Relaxed structures from a DFT study of these cases:
- a 2-atom W cluster on α-cristobalite SiO2(101) with 4.9 Si-H per nm²
- a single W adatom on α-cristobalite SiO2(101) with 4.9 Si-H per nm²
- a 3-atom W cluster on α-cristobalite SiO2(101) with 4.9 Si-H per nm²
- a 4-atom W cluster on α-cristobalite SiO2(101) with 4.9 Si-H per nm²
- a 5-atom W cluster on α-cristobalite SiO2(101) with 4.9 Si-H per nm²
- a 6-atom W cluster on α-cristobalite SiO2(101) with 4.9 Si-H per nm²

They can include metastable forms and reference structures, such as a clean host or a free molecule. Learned potentials proposed many of the starting structures, and made any amorphous part.

A slab (H16O56Si32W2), relaxed in r2SCAN+rVV10 with the first 40 atoms held:
106
Lattice="12.8567 0 0 -2.0524 12.6918 0 0 0 26.7" pbc="T T F"
H 7.08 2.814 2
H 3.353 5.987 2
H -0.375 9.16 2
H 8.755 12.333 2
H 1.73 0.184 2.474
H 10.859 3.357 2.474
H 7.132 6.53 2.474
H 3.405 9.703 2.474
O 5.86 1.102 3.332
O 2.133 4.275 3.332
O 11.262 7.448 3.332
O 7.535 10.621 3.332
Si 6.589 2.542 3.355
Si 2.862 5.715 3.355
Si -0.866 8.888 3.355
Si 8.264 12.061 3.355
Si 2.254 0.294 3.843
O 9.267 0.518 3.774
Si 11.383 3.467 3.843
O 5.539 3.691 3.774
Si 7.656 6.64 3.843
O 1.812 6.864 3.774
Si 3.929 9.813 3.843
O 10.941 10.037 3.774
O 0 2.816 3.898
O 9.129 5.989 3.898
O 5.402 9.162 3.898
O 1.675 12.335 3.898
Si 5.232 0.017 4.345
O 2.383 1.84 4.29
Si 1.505 3.19 4.345
O 11.512 5.013 4.29
Si 10.634 6.363 4.345
O 7.785 8.186 4.29
Si 6.907 9.536 4.345
O 4.058 11.359 4.29
O 7.806 2.578 4.414
O 4.078 5.75 4.414
O 0.351 8.923 4.414
O 9.48 12.096 4.414
Si 9.103 1.72 4.845
Si 5.376 4.893 4.845
Si 1.65 8.065 4.845
Si 10.777 11.24 4.841
O 10.408 2.672 4.863
O 6.68 5.847 4.862
O 2.953 9.02 4.863
O -0.773 12.188 4.866
O 5.264 0.638 5.837
O 1.544 3.823 5.831
O 10.679 6.986 5.834
O 6.938 10.165 5.833
O 8.891 1.134 6.33
O 5.177 4.301 6.33
O 1.447 7.475 6.33
O 10.569 10.649 6.332
Si 4.716 0.373 7.33
O 0.258 2.097 7.302
Si 0.988 3.537 7.317
O 9.34 5.318 7.338
Si 10.121 6.731 7.324
O 5.625 8.468 7.327
Si 6.383 9.893 7.321
O 1.917 11.63 7.344
O 3.675 1.533 7.741
O -0.062 4.691 7.734
O 9.117 7.931 7.714
O 5.356 11.065 7.739
O 10.991 0.643 7.846
Si 9.519 1.299 7.811
Si 5.785 4.459 7.819
Si 2.057 7.619 7.82
Si -1.657 10.811 7.804
O 7.253 3.793 7.897
O 3.527 6.96 7.889
O -0.198 10.137 7.885
O 9.665 2.854 8.226
O 5.934 6.014 8.238
Si 12.484 1.022 8.342
Si 8.758 4.19 8.346
Si 5.031 7.353 8.343
O 2.199 9.172 8.252
O -1.524 12.356 8.258
O 5.927 0.408 8.399
O 2.192 3.576 8.393
O 11.326 6.741 8.4
O 7.594 9.915 8.388
Si 1.311 10.519 8.351
O 8.535 0.539 8.84
Si 3.502 2.728 8.83
O 4.798 3.696 8.839
Si -0.224 5.881 8.828
O 1.075 6.845 8.835
Si 8.893 9.075 8.845
Si 5.191 12.257 8.83
O 10.215 10.058 8.869
H 12.539 1.563 9.707
H 8.796 4.688 9.728
H 5.064 7.863 9.721
H 1.325 11.022 9.732
H 3.318 2.19 10.18
H -0.408 5.342 10.178
H 8.739 8.479 10.171
H 5.014 11.72 10.184
W 10.057 11.406 10.977
W 8.13 11.932 11.644

A slab (H16O56Si32W2), relaxed in r2SCAN+rVV10 with the first 40 atoms held:
106
Lattice="12.8567 0 0 -2.0524 12.6918 0 0 0 26.7" pbc="T T F"
H 7.08 2.814 2
H 3.353 5.987 2
H -0.375 9.16 2
H 8.755 12.333 2
H 1.73 0.184 2.474
H 10.859 3.357 2.474
H 7.132 6.53 2.474
H 3.405 9.703 2.474
O 5.86 1.102 3.332
O 2.133 4.275 3.332
O 11.262 7.448 3.332
O 7.535 10.621 3.332
Si 6.589 2.542 3.355
Si 2.862 5.715 3.355
Si -0.866 8.888 3.355
Si 8.264 12.061 3.355
Si 2.254 0.294 3.843
O 9.267 0.518 3.774
Si 11.383 3.467 3.843
O 5.539 3.691 3.774
Si 7.656 6.64 3.843
O 1.812 6.864 3.774
Si 3.929 9.813 3.843
O 10.941 10.037 3.774
O 0 2.816 3.898
O 9.129 5.989 3.898
O 5.402 9.162 3.898
O 1.675 12.335 3.898
Si 5.232 0.017 4.345
O 2.383 1.84 4.29
Si 1.505 3.19 4.345
O 11.512 5.013 4.29
Si 10.634 6.363 4.345
O 7.785 8.186 4.29
Si 6.907 9.536 4.345
O 4.058 11.359 4.29
O 7.806 2.578 4.414
O 4.078 5.75 4.414
O 0.351 8.923 4.414
O 9.48 12.096 4.414
Si 9.107 1.72 4.848
Si 5.375 4.892 4.849
Si 1.649 8.065 4.846
Si 10.778 11.238 4.842
O 10.408 2.676 4.864
O 6.68 5.845 4.865
O 2.953 9.021 4.864
O -0.776 12.194 4.865
O 5.264 0.645 5.834
O 1.514 3.844 5.819
O 10.664 6.99 5.835
O 6.934 10.16 5.836
O 8.939 1.128 6.338
O 5.171 4.303 6.339
O 1.448 7.478 6.333
O 10.574 10.633 6.322
Si 4.705 0.379 7.322
O 0.222 2.163 7.345
Si 0.959 3.604 7.308
O 9.34 5.312 7.341
Si 10.097 6.74 7.323
O 5.624 8.469 7.346
Si 6.373 9.901 7.326
O 1.889 11.649 7.335
O 3.659 1.55 7.718
O -0.08 4.755 7.729
O 9.061 7.913 7.717
O 5.336 11.072 7.727
Si 9.525 1.304 7.836
Si 5.776 4.459 7.831
Si 2.049 7.642 7.826
Si -1.671 10.793 7.808
O 7.245 3.798 7.909
O 3.514 6.97 7.909
O -0.206 10.127 7.894
O 11.004 0.659 7.964
O 9.656 2.861 8.246
O 2.207 9.198 8.239
O -1.505 12.359 8.192
O 2.217 3.676 8.328
O 5.912 6.01 8.259
Si 1.297 10.531 8.349
O 5.907 0.419 8.398
Si 12.534 1.018 8.35
Si 8.751 4.198 8.358
O 11.295 6.783 8.406
Si 5.02 7.359 8.361
O 7.578 9.944 8.402
O 8.524 0.534 8.837
Si 3.47 2.756 8.778
Si -0.249 5.934 8.841
O 1.051 6.896 8.848
Si 8.892 9.092 8.823
O 10.19 10.06 8.838
Si 5.173 12.261 8.823
O 4.793 3.675 8.853
H 8.785 4.705 9.736
H 5.058 7.868 9.739
H 1.321 11.044 9.727
H 12.48 1.456 9.834
H 3.283 2.229 10.208
H -0.433 5.379 10.183
H 8.715 8.539 10.168
H 4.99 11.718 10.171
W 1.374 1.808 10.611
W 0.99 2.324 12.626

A slab (H16O56Si32W2), relaxed in r2SCAN+rVV10 with the first 40 atoms held:
106
Lattice="12.8567 0 0 -2.0524 12.6918 0 0 0 26.7" pbc="T T F"
H 7.08 2.814 2
H 3.353 5.987 2
H -0.375 9.16 2
H 8.755 12.333 2
H 1.73 0.184 2.474
H 10.859 3.357 2.474
H 7.132 6.53 2.474
H 3.405 9.703 2.474
O 5.86 1.102 3.332
O 2.133 4.275 3.332
O 11.262 7.448 3.332
O 7.535 10.621 3.332
Si 6.589 2.542 3.355
Si 2.862 5.715 3.355
Si -0.866 8.888 3.355
Si 8.264 12.061 3.355
Si 2.254 0.294 3.843
O 9.267 0.518 3.774
Si 11.383 3.467 3.843
O 5.539 3.691 3.774
Si 7.656 6.64 3.843
O 1.812 6.864 3.774
Si 3.929 9.813 3.843
O 10.941 10.037 3.774
O 0 2.816 3.898
O 9.129 5.989 3.898
O 5.402 9.162 3.898
O 1.675 12.335 3.898
Si 5.232 0.017 4.345
O 2.383 1.84 4.29
Si 1.505 3.19 4.345
O 11.512 5.013 4.29
Si 10.634 6.363 4.345
O 7.785 8.186 4.29
Si 6.907 9.536 4.345
O 4.058 11.359 4.29
O 7.806 2.578 4.414
O 4.078 5.75 4.414
O 0.351 8.923 4.414
O 9.48 12.096 4.414
Si 9.103 1.719 4.848
Si 5.377 4.893 4.846
Si 1.649 8.065 4.841
Si 10.781 11.239 4.847
O 10.408 2.672 4.865
O 6.68 5.847 4.863
O 2.951 9.021 4.865
O -0.774 12.195 4.863
O 5.247 0.668 5.821
O 1.534 3.816 5.835
O 10.66 6.987 5.836
O 6.939 10.163 5.834
O 8.897 1.13 6.337
O 5.175 4.306 6.333
O 1.444 7.458 6.32
O 10.612 10.647 6.338
Si 4.689 0.428 7.31
O 0.205 2.142 7.34
Si 0.965 3.568 7.323
O 9.349 5.297 7.345
Si 10.097 6.729 7.326
O 5.61 8.477 7.332
Si 6.374 9.898 7.32
O 1.892 11.683 7.34
O 3.651 1.583 7.724
O -0.067 4.745 7.717
O 9.061 7.902 7.724
O 5.329 11.072 7.707
Si 9.498 1.285 7.831
Si 5.776 4.472 7.826
Si 2.056 7.62 7.805
Si -1.665 10.824 7.838
O 10.967 0.624 7.91
O 7.239 3.799 7.911
O 3.52 6.954 7.896
O -0.187 10.175 7.966
O 5.933 6.027 8.239
O 2.223 9.191 8.175
O -1.531 12.381 8.245
O 5.934 0.491 8.343
O 9.636 2.837 8.257
Si 1.343 10.537 8.337
Si 12.472 1.026 8.356
O 2.164 3.607 8.406
Si 8.746 4.186 8.36
O 11.303 6.772 8.402
Si 5.023 7.361 8.351
O 7.575 9.937 8.398
O 8.512 0.504 8.85
Si 3.479 2.761 8.835
O 4.776 3.725 8.846
Si -0.239 5.924 8.823
O 1.057 6.896 8.836
Si 8.892 9.088 8.823
O 10.189 10.056 8.837
Si 5.141 12.267 8.784
H 12.508 1.532 9.735
H 8.786 4.694 9.738
H 5.045 7.879 9.727
H 1.38 10.976 9.807
H 3.299 2.203 10.177
H -0.414 5.371 10.168
H 8.71 8.543 10.17
H 4.995 11.712 10.208
W 3.207 10.933 10.602
W 2.97 10.908 12.701

A slab (H16O56Si32W2), relaxed in r2SCAN+rVV10 with the first 40 atoms held:
106
Lattice="12.8567 0 0 -2.0524 12.6918 0 0 0 26.7" pbc="T T F"
H 7.08 2.814 2
H 3.353 5.987 2
H -0.375 9.16 2
H 8.755 12.333 2
H 1.73 0.184 2.474
H 10.859 3.357 2.474
H 7.132 6.53 2.474
H 3.405 9.703 2.474
O 5.86 1.102 3.332
O 2.133 4.275 3.332
O 11.262 7.448 3.332
O 7.535 10.621 3.332
Si 6.589 2.542 3.355
Si 2.862 5.715 3.355
Si -0.866 8.888 3.355
Si 8.264 12.061 3.355
Si 2.254 0.294 3.843
O 9.267 0.518 3.774
Si 11.383 3.467 3.843
O 5.539 3.691 3.774
Si 7.656 6.64 3.843
O 1.812 6.864 3.774
Si 3.929 9.813 3.843
O 10.941 10.037 3.774
O 0 2.816 3.898
O 9.129 5.989 3.898
O 5.402 9.162 3.898
O 1.675 12.335 3.898
Si 5.232 0.017 4.345
O 2.383 1.84 4.29
Si 1.505 3.19 4.345
O 11.512 5.013 4.29
Si 10.634 6.363 4.345
O 7.785 8.186 4.29
Si 6.907 9.536 4.345
O 4.058 11.359 4.29
O 7.806 2.578 4.414
O 4.078 5.75 4.414
O 0.351 8.923 4.414
O 9.48 12.096 4.414
Si 9.104 1.719 4.842
Si 5.376 4.887 4.84
Si 10.777 11.238 4.848
O 10.406 2.675 4.865
O 6.676 5.847 4.864
Si 1.654 8.066 4.851
O 2.954 9.025 4.862
O -0.774 12.191 4.864
O 5.254 0.649 5.834
O 1.526 3.822 5.834
O 10.651 6.992 5.835
O 6.927 10.194 5.818
O 8.9 1.125 6.327
O 5.189 4.226 6.298
O 1.507 7.485 6.35
O 10.564 10.656 6.337
Si 4.654 0.452 7.318
Si 0.935 3.61 7.32
Si 10.068 6.807 7.328
Si 6.34 10.026 7.304
O 0.153 2.195 7.356
O 9.257 5.408 7.381
O 5.549 8.619 7.381
O 1.808 11.737 7.36
O 3.649 1.662 7.68
O -0.078 4.813 7.687
O 9.073 8.03 7.674
O 5.324 11.225 7.658
Si 9.486 1.344 7.816
Si 5.757 4.489 7.787
Si -1.719 10.848 7.837
Si 2.05 7.709 7.861
O -0.256 10.176 7.95
O 10.937 0.658 7.958
O 7.217 3.823 7.979
O 5.913 6.079 7.993
O 3.522 7.075 8.071
O 9.661 2.918 8.153
O 2.171 9.278 8.226
O -1.554 12.413 8.216
Si 8.736 4.23 8.348
Si 5.083 7.408 8.337
O 5.84 0.491 8.419
Si 12.454 1.057 8.366
O 2.125 3.645 8.414
O 11.269 6.819 8.407
O 7.556 10.097 8.367
Si 1.249 10.6 8.37
Si 3.462 2.818 8.809
O 4.734 3.821 8.835
Si -0.262 5.976 8.811
Si 8.815 9.164 8.808
Si 5.128 12.359 8.806
O 8.455 0.664 8.855
O 1.021 6.961 8.851
O 10.128 10.122 8.865
H 12.523 1.544 9.752
H 8.878 4.644 9.779
H 5.269 7.767 9.805
H 1.304 11.092 9.755
H 3.307 2.237 10.146
H -0.44 5.395 10.145
H 4.97 11.752 10.132
H 8.777 8.753 10.311
W 7.172 7.754 10.664
W 7.846 5.839 11.276

A slab (H16O56Si32W2), relaxed in r2SCAN+rVV10 with the first 40 atoms held:
106
Lattice="12.8567 0 0 -2.0524 12.6918 0 0 0 26.7" pbc="T T F"
H 7.08 2.814 2
H 3.353 5.987 2
H -0.375 9.16 2
H 8.755 12.333 2
H 1.73 0.184 2.474
H 10.859 3.357 2.474
H 7.132 6.53 2.474
H 3.405 9.703 2.474
O 5.86 1.102 3.332
O 2.133 4.275 3.332
O 11.262 7.448 3.332
O 7.535 10.621 3.332
Si 6.589 2.542 3.355
Si 2.862 5.715 3.355
Si -0.866 8.888 3.355
Si 8.264 12.061 3.355
Si 2.254 0.294 3.843
O 9.267 0.518 3.774
Si 11.383 3.467 3.843
O 5.539 3.691 3.774
Si 7.656 6.64 3.843
O 1.812 6.864 3.774
Si 3.929 9.813 3.843
O 10.941 10.037 3.774
O 0 2.816 3.898
O 9.129 5.989 3.898
O 5.402 9.162 3.898
O 1.675 12.335 3.898
Si 5.232 0.017 4.345
O 2.383 1.84 4.29
Si 1.505 3.19 4.345
O 11.512 5.013 4.29
Si 10.634 6.363 4.345
O 7.785 8.186 4.29
Si 6.907 9.536 4.345
O 4.058 11.359 4.29
O 7.806 2.578 4.414
O 4.078 5.75 4.414
O 0.351 8.923 4.414
O 9.48 12.096 4.414
Si 9.107 1.72 4.847
Si 1.649 8.065 4.846
Si 10.779 11.238 4.843
O 10.408 2.678 4.865
Si 5.376 4.89 4.851
O 6.68 5.845 4.866
O 2.953 9.02 4.865
O -0.775 12.194 4.866
O 5.26 0.652 5.833
O 1.484 3.858 5.806
O 10.672 6.996 5.833
O 6.942 10.162 5.835
O 8.944 1.124 6.337
O 5.179 4.299 6.343
O 1.454 7.476 6.338
O 10.582 10.637 6.326
Si 4.733 0.378 7.333
Si 1.006 3.606 7.321
Si 10.127 6.739 7.328
Si 6.405 9.894 7.332
O 1.939 11.636 7.348
O 0.301 2.153 7.395
O 9.398 5.301 7.359
O 5.679 8.451 7.359
O 9.085 7.899 7.74
O 5.357 11.049 7.747
Si 9.567 1.289 7.822
O 3.675 1.52 7.768
Si 5.812 4.439 7.828
O -0.05 4.74 7.764
Si 2.087 7.635 7.818
Si -1.637 10.789 7.802
O 11.053 0.657 7.908
O 7.288 3.791 7.871
O 3.552 6.964 7.881
O -0.172 10.115 7.865
O 9.691 2.842 8.247
O 2.337 3.74 8.223
O 2.24 9.186 8.245
O -1.459 12.347 8.209
O 5.942 5.989 8.269
Si 1.325 10.517 8.343
O 5.96 0.429 8.382
Si 12.571 1.002 8.371
Si 8.786 4.178 8.354
O 11.345 6.802 8.395
Si 5.054 7.34 8.359
O 7.623 9.955 8.393
O 8.584 0.504 8.832
Si 3.501 2.774 8.78
Si -0.208 5.947 8.831
Si 8.926 9.095 8.829
O 10.236 10.047 8.843
Si 5.212 12.259 8.823
O 4.865 3.636 8.868
O 1.105 6.884 8.859
H 8.796 4.674 9.738
H 5.069 7.844 9.74
H 1.328 11.018 9.726
H 12.456 1.356 9.861
H 3.193 2.285 10.181
H -0.435 5.435 10.213
H 8.739 8.559 10.18
H 5.015 11.738 10.179
W 1.181 2.115 10.765
W 0.455 3.914 11.624

A slab (H16O56Si32W2), relaxed in r2SCAN+rVV10 with the first 40 atoms held:
106
Lattice="12.8567 0 0 -2.0524 12.6918 0 0 0 26.7" pbc="T T F"
H 7.08 2.814 2
H 3.353 5.987 2
H -0.375 9.16 2
H 8.755 12.333 2
H 1.73 0.184 2.474
H 10.859 3.357 2.474
H 7.132 6.53 2.474
H 3.405 9.703 2.474
O 5.86 1.102 3.332
O 2.133 4.275 3.332
O 11.262 7.448 3.332
O 7.535 10.621 3.332
Si 6.589 2.542 3.355
Si 2.862 5.715 3.355
Si -0.866 8.888 3.355
Si 8.264 12.061 3.355
Si 2.254 0.294 3.843
O 9.267 0.518 3.774
Si 11.383 3.467 3.843
O 5.539 3.691 3.774
Si 7.656 6.64 3.843
O 1.812 6.864 3.774
Si 3.929 9.813 3.843
O 10.941 10.037 3.774
O 0 2.816 3.898
O 9.129 5.989 3.898
O 5.402 9.162 3.898
O 1.675 12.335 3.898
Si 5.232 0.017 4.345
O 2.383 1.84 4.29
Si 1.505 3.19 4.345
O 11.512 5.013 4.29
Si 10.634 6.363 4.345
O 7.785 8.186 4.29
Si 6.907 9.536 4.345
O 4.058 11.359 4.29
O 7.806 2.578 4.414
O 4.078 5.75 4.414
O 0.351 8.923 4.414
O 9.48 12.096 4.414
Si 9.103 1.717 4.849
Si 5.377 4.893 4.847
Si 1.65 8.07 4.847
Si 10.776 11.238 4.843
O 10.408 2.672 4.866
O 6.681 5.846 4.865
O 2.957 9.018 4.865
O -0.774 12.19 4.865
O 5.258 0.636 5.839
O 1.531 3.807 5.84
O 10.657 6.978 5.841
O 6.982 10.174 5.822
O 8.895 1.122 6.335
O 5.169 4.316 6.338
O 10.555 10.634 6.32
O 1.443 7.522 6.351
O 5.66 8.423 7.24
Si 4.698 0.352 7.325
O 0.222 2.089 7.327
Si 0.969 3.523 7.326
O 9.38 5.242 7.334
Si 10.103 6.688 7.329
Si 6.399 9.864 7.286
O 1.894 11.612 7.321
O 5.321 11.013 7.65
O -0.068 4.687 7.742
Si 9.491 1.243 7.835
O 3.665 1.513 7.751
Si 5.767 4.457 7.834
Si 2.046 7.638 7.844
O 9.046 7.835 7.751
Si -1.689 10.77 7.806
O 10.967 0.594 7.905
O 7.237 3.799 7.908
O 3.524 6.988 7.878
O -0.218 10.096 7.852
O -1.535 12.321 8.239
Si 12.48 0.977 8.344
O 9.612 2.788 8.294
O 5.901 6.01 8.281
Si 5.037 7.375 8.31
O 2.199 9.199 8.321
O 5.912 0.362 8.396
O 2.174 3.551 8.403
Si 8.749 4.157 8.363
O 11.312 6.735 8.401
O 7.575 9.895 8.389
Si 1.253 10.544 8.359
O 8.511 0.428 8.832
Si 3.489 2.709 8.839
O 4.782 3.679 8.843
Si -0.235 5.882 8.832
O 1.062 6.849 8.837
Si 8.884 9.039 8.832
O 10.188 9.998 8.826
Si 5.154 12.165 8.786
H 12.525 1.485 9.722
H 8.788 4.687 9.733
H 5.198 7.947 9.717
H 1.216 11.091 9.718
H 4.957 11.495 10.118
H 3.308 2.172 10.189
H -0.414 5.344 10.183
H 8.695 8.517 10.187
W 4.003 9.493 10.172
W 3.442 9.183 12.186

A slab (H16O56Si32W2), relaxed in r2SCAN+rVV10 with the first 40 atoms held:
106
Lattice="12.8567 0 0 -2.0524 12.6918 0 0 0 26.7" pbc="T T F"
H 7.08 2.814 2
H 3.353 5.987 2
H -0.375 9.16 2
H 8.755 12.333 2
H 1.73 0.184 2.474
H 10.859 3.357 2.474
H 7.132 6.53 2.474
H 3.405 9.703 2.474
O 5.86 1.102 3.332
O 2.133 4.275 3.332
O 11.262 7.448 3.332
O 7.535 10.621 3.332
Si 6.589 2.542 3.355
Si 2.862 5.715 3.355
Si -0.866 8.888 3.355
Si 8.264 12.061 3.355
Si 2.254 0.294 3.843
O 9.267 0.518 3.774
Si 11.383 3.467 3.843
O 5.539 3.691 3.774
Si 7.656 6.64 3.843
O 1.812 6.864 3.774
Si 3.929 9.813 3.843
O 10.941 10.037 3.774
O 0 2.816 3.898
O 9.129 5.989 3.898
O 5.402 9.162 3.898
O 1.675 12.335 3.898
Si 5.232 0.017 4.345
O 2.383 1.84 4.29
Si 1.505 3.19 4.345
O 11.512 5.013 4.29
Si 10.634 6.363 4.345
O 7.785 8.186 4.29
Si 6.907 9.536 4.345
O 4.058 11.359 4.29
O 7.806 2.578 4.414
O 4.078 5.75 4.414
O 0.351 8.923 4.414
O 9.48 12.096 4.414
Si 9.103 1.718 4.843
Si 5.38 4.892 4.848
Si 1.648 8.064 4.849
Si 10.778 11.238 4.847
O 10.406 2.675 4.866
O 6.68 5.85 4.864
O 2.953 9.018 4.866
O -0.775 12.193 4.864
O 5.26 0.641 5.836
O 1.537 3.819 5.835
O 10.643 7.02 5.818
O 6.937 10.165 5.834
O 8.897 1.112 6.322
O 5.214 4.299 6.339
O 1.443 7.475 6.34
O 10.576 10.649 6.334
Si 4.697 0.384 7.326
O 0.214 2.13 7.335
Si 0.978 3.551 7.322
O 9.347 5.339 7.341
Si 10.082 6.781 7.305
O 5.613 8.488 7.341
Si 6.368 9.916 7.323
O 1.895 11.643 7.346
O 3.66 1.556 7.725
O -0.068 4.724 7.718
O 9.046 7.932 7.73
O 5.33 11.089 7.715
Si 9.511 1.274 7.807
Si 5.801 4.478 7.838
Si 2.051 7.632 7.831
Si -1.678 10.815 7.826
O 10.976 0.606 7.894
O 3.518 6.97 7.912
O -0.214 10.14 7.91
O 7.279 3.832 7.969
O 9.679 2.84 8.19
O 5.931 6.035 8.245
O -1.518 12.371 8.238
Si 12.479 1.011 8.349
O 11.342 6.85 8.324
O 2.186 9.184 8.259
O 5.902 0.428 8.403
O 2.179 3.593 8.4
Si 8.811 4.193 8.354
Si 5.025 7.372 8.358
O 7.566 9.963 8.406
Si 1.292 10.532 8.361
O 8.514 0.543 8.839
Si 3.498 2.744 8.823
O 4.797 3.709 8.838
Si -0.258 5.933 8.774
Si 8.877 9.112 8.842
O 10.18 10.071 8.849
Si 5.164 12.267 8.822
O 1.065 6.851 8.855
H 12.503 1.524 9.727
H 5.06 7.878 9.737
H 1.33 11.04 9.739
H 8.724 4.628 9.846
H 3.315 2.2 10.171
H -0.466 5.41 10.2
H 8.691 8.558 10.185
H 4.985 11.714 10.168
W 10.448 5.074 10.58
W 10.011 5.722 12.545

A slab (H16O56Si32W2), relaxed in r2SCAN+rVV10 with the first 40 atoms held:
106
Lattice="12.8567 0 0 -2.0524 12.6918 0 0 0 26.7" pbc="T T F"
H 7.08 2.814 2
H 3.353 5.987 2
H -0.375 9.16 2
H 8.755 12.333 2
H 1.73 0.184 2.474
H 10.859 3.357 2.474
H 7.132 6.53 2.474
H 3.405 9.703 2.474
O 5.86 1.102 3.332
O 2.133 4.275 3.332
O 11.262 7.448 3.332
O 7.535 10.621 3.332
Si 6.589 2.542 3.355
Si 2.862 5.715 3.355
Si -0.866 8.888 3.355
Si 8.264 12.061 3.355
Si 2.254 0.294 3.843
O 9.267 0.518 3.774
Si 11.383 3.467 3.843
O 5.539 3.691 3.774
Si 7.656 6.64 3.843
O 1.812 6.864 3.774
Si 3.929 9.813 3.843
O 10.941 10.037 3.774
O 0 2.816 3.898
O 9.129 5.989 3.898
O 5.402 9.162 3.898
O 1.675 12.335 3.898
Si 5.232 0.017 4.345
O 2.383 1.84 4.29
Si 1.505 3.19 4.345
O 11.512 5.013 4.29
Si 10.634 6.363 4.345
O 7.785 8.186 4.29
Si 6.907 9.536 4.345
O 4.058 11.359 4.29
O 7.806 2.578 4.414
O 4.078 5.75 4.414
O 0.351 8.923 4.414
O 9.48 12.096 4.414
Si 9.106 1.734 4.848
Si 10.78 11.24 4.838
O 10.421 2.664 4.862
Si 5.384 4.893 4.853
O 6.674 5.862 4.858
Si 1.64 8.055 4.868
O 2.949 9.012 4.865
O -0.773 12.192 4.869
O 1.613 3.789 5.824
O 10.693 7.064 5.796
O 5.207 0.6 5.857
O 6.885 10.11 5.863
O 5.277 4.291 6.346
O 10.538 10.669 6.325
O 8.883 1.268 6.381
O 1.382 7.474 6.354
O 9.252 5.283 7.029
Si 9.955 6.739 7.18
Si 4.606 0.372 7.341
O 0.13 2.182 7.311
Si 0.915 3.609 7.256
O 5.304 8.562 7.346
Si 6.214 9.901 7.319
O -0.124 4.837 7.39
O 1.823 11.614 7.414
O 8.906 7.92 7.541
O 3.569 1.562 7.709
O 5.319 11.195 7.679
Si 11.06 10.838 7.839
Si 9.434 1.428 7.888
Si 5.772 4.532 7.874
Si 1.806 7.545 7.921
O 10.879 0.717 8.002
O -0.342 10.182 8.004
O 3.295 6.917 8.068
O 7.269 3.978 8.159
O 5.776 6.114 8.22
Si 12.416 1.081 8.345
O -1.66 12.395 8.271
O 5.803 0.447 8.43
O 9.669 2.975 8.41
O 2.065 3.619 8.397
Si 8.82 4.463 8.419
O 11.06 6.785 8.396
Si 4.809 7.403 8.384
O 1.964 9.102 8.369
Si 1.184 10.517 8.433
O 7.375 9.818 8.454
Si 8.758 9.031 8.718
Si 3.408 2.778 8.789
O 4.714 3.734 8.8
Si -0.529 5.686 8.754
O 10.001 10.062 8.784
Si 5.101 12.335 8.817
O 8.4 0.682 8.87
O 0.748 6.747 8.864
H 12.492 1.644 9.72
H 4.919 7.921 9.756
H 1.25 11.048 9.803
H 8.71 8.342 10.031
H 3.232 2.236 10.14
W 11.119 4.025 10.139
H 4.964 11.734 10.148
W 9.813 5.784 10.223
H 8.677 5.24 11.399
H 12.094 4.452 11.479

A slab (H16O56Si32W2, net moment 2 μB), relaxed in PBEsol with the first 40 atoms held:
106
Lattice="12.8567 0 0 -2.0524 12.6918 0 0 0 26.7" pbc="T T F"
H 7.08 2.814 2
H 3.353 5.987 2
H -0.375 9.16 2
H 8.755 12.333 2
H 1.73 0.184 2.474
H 10.859 3.357 2.474
H 7.132 6.53 2.474
H 3.405 9.703 2.474
O 5.86 1.102 3.332
O 2.133 4.275 3.332
O 11.262 7.448 3.332
O 7.535 10.621 3.332
Si 6.589 2.542 3.355
Si 2.862 5.715 3.355
Si -0.866 8.888 3.355
Si 8.264 12.061 3.355
Si 2.254 0.294 3.843
O 9.267 0.518 3.774
Si 11.383 3.467 3.843
O 5.539 3.691 3.774
Si 7.656 6.64 3.843
O 1.812 6.864 3.774
Si 3.929 9.813 3.843
O 10.941 10.037 3.774
O 0 2.816 3.898
O 9.129 5.989 3.898
O 5.402 9.162 3.898
O 1.675 12.335 3.898
Si 5.232 0.017 4.345
O 2.383 1.84 4.29
Si 1.505 3.19 4.345
O 11.512 5.013 4.29
Si 10.634 6.363 4.345
O 7.785 8.186 4.29
Si 6.907 9.536 4.345
O 4.058 11.359 4.29
O 7.806 2.578 4.414
O 4.078 5.75 4.414
O 0.351 8.923 4.414
O 9.48 12.096 4.414
Si 5.378 4.891 4.849
Si 9.108 1.72 4.856
O 10.415 2.677 4.883
O 6.685 5.848 4.885
Si 1.661 8.067 4.865
O 2.96 9.032 4.88
Si 10.774 11.23 4.878
O -0.77 12.188 4.88
O 10.694 6.993 5.837
O 6.881 10.22 5.803
O 5.254 0.634 5.852
O 1.518 3.798 5.854
O 5.152 4.285 6.335
O 8.896 1.165 6.364
O 1.57 7.488 6.384
O 10.54 10.659 6.378
Si 4.641 0.417 7.335
O 9.262 5.392 7.327
Si 10.061 6.817 7.317
Si 6.389 10.053 7.326
O 0.207 2.119 7.416
Si 0.944 3.562 7.352
O 1.781 11.704 7.368
O 5.644 8.604 7.466
O 9.059 8.034 7.622
O 3.63 1.635 7.694
O -0.1 4.749 7.725
O 5.303 11.199 7.699
Si 5.752 4.476 7.826
Si 9.473 1.364 7.869
O 7.216 3.79 7.948
Si 2.076 7.715 7.917
Si 11.075 10.766 7.918
O 10.921 0.67 8.014
O -0.286 10.126 7.978
O 5.954 6.048 8.178
O 3.573 7.129 8.212
O 9.659 2.936 8.267
Si 8.72 4.256 8.335
O 2.155 9.278 8.329
O 7.668 10.216 8.282
O 2.142 3.649 8.448
O 11.25 6.785 8.435
Si 5.153 7.421 8.437
Si 1.202 10.597 8.413
O -1.614 12.33 8.354
O 5.808 0.461 8.466
Si 12.448 1.018 8.451
Si 3.463 2.782 8.841
Si -0.267 5.941 8.827
Si 5.115 12.341 8.847
O 8.427 0.675 8.898
O 4.755 3.775 8.887
O 1.04 6.91 8.87
Si 8.737 9.074 8.893
O 10.137 9.969 8.967
H 12.515 1.542 9.836
H 8.736 4.804 9.76
H 1.242 11.133 9.795
H 5.423 7.791 9.918
H 3.299 2.197 10.189
H -0.449 5.39 10.19
H 4.968 11.743 10.193
W 7.351 8.246 10.698
W 8.724 6.58 10.994
H 8.406 9.303 11.528
